DFT results

With AM05, we obtain for Mg1 O3 Os1 [R-3c] a calculated energy gap of 0.00 eV.
With GGA-PBE, we obtain for sodium lanthanum oxide [I41/amd] a calculated energy gap of 3.11 eV.
With GGA-PBEsol, we obtain for Cu2 S2 Tl1 [I4/mmm] a calculated energy gap of 0.00 eV.
Calculations on Al1 O4 Sc1 Zn1(11-20) surface [R3m] (4.8 Å thick film) with GGA-PBE yield a calculated energy gap of 3.05 eV.
Calculations on Br4 Tl1 Y1 [Cmmm] with GGA-PBE yield a calculated energy gap of 2.77 eV.
Calculations on Ag1 Te2 Y1 [P-421m] with DFT-LDA yield a calculated energy gap of 0.86 eV.
With HSEsol, we obtain for C1 Cr1 S1(100) surface [Pmn21] (4.3 Å thick film) (remark: doubtful: the run may have ended in a false, metastable or unconverged electronic or spin state) a calculated energy gap of 1.05 eV.
Calculations on O3 S3 Y4 [Pnc2] with DFT-LDA yield a calculated energy gap of 2.39 eV.